Q: What does DFT-PBEsol give for Nb on the vanadium site in VNi2Si3 in P-4m2 (1 in 4)?
A: The substitutional energy is 0.0 eV.